non-crystalline In–Ga–Zn oxide with [In]:[Ga]:[Zn] = 3:2:1, H atom (of a hydroxyl; nearest O at 0.979 and 1.95 Å; its O has Ga at 1.82 Å (which has 4 O), In at 2.20 Å (4 O)) at interstitial H (charge -1; as a hydroxyl; nearest metals Ga at 2.4 Å, In at 2.8 Å, In at 3.0 Å, In at 3.2 Å and Ga at 3.2 Å) by LAK on r2SCAN geometries (remark: such values missed their lab check, which had only other elements; a learned potential made the glass; it may ionize in a larger cell; metals trap two of the electrons, and in HSE06 such forms are almost never as stable as charge +1; includes a lasting rearrangement of the glass) => C_Q(²H) 0.253 MHz, ηQ 0.06
amorphous In-Ga oxide (In:Ga = 2:1), H atom (neighbours Ga at 1.90 Å (which has 4 O), In at 1.95 Å (4 O), In at 2.43 Å (5 O); nearest O at 2.47 and 2.51 Å) at an O vacancy holding one H (charge +1; as H on metal; the missing O was bonded to 2 In and 1 Ga; nearest metals Ga at 2.0 Å, In at 2.1 Å, In at 2.2 Å, In at 3.4 Å and In at 3.6 Å) by HSE06 on r2SCAN geometries (remark: such values missed their lab check, which had only other elements; a learned potential made the glass; includes a lasting rearrangement of the glass) => C_Q(²H) 0.030 MHz, ηQ 0.85